First-principles data

phi-AgIn<sub>2</sub> (#140), under biaxial strain of -3% in the (001) plane by GGA-PBEsol → lowest ω<sub>opt</sub>(Γ) (< 0 if imaginary) 51.82 cm^-1